crystal & symmetry & case & theory & remark & formation energy [eV per atom] \\
\hline
SrCaTi2O6 & Amm2 & - & SCAN & doubtful: it includes the strain energy of another functional's geometry & -3.51 \\
BiSb3Se6 & - & 2D sheet & DFT (PBE) & - & -0.28 \\
rhombohedral rhenium ditelluride (ReTe2) & R3m, rhombohedral & - & DFT (PBE) & doubtful: it includes the strain energy of another functional's geometry & 0.27 \\
HfSnO4 & R-3m & - & DFT (PBE) & - & -2.38 \\
hexagonal LaAl2C & P6222, hexagonal & - & MACE-MPA-0 (machine-learned potential) & - & -0.02 \\
BaZrAg2Sb4 & P4mm & - & DFT (PBEsol) & - & -0.43 \\
Zr2VN3 & P-6m2 & - & PET-MAD-S 1.6 (machine-learned potential) & - & -1.37 \\
cubic PdPt3 & Fm-3m, cubic & - & DFT (PBEsol) & - & 0.08 \\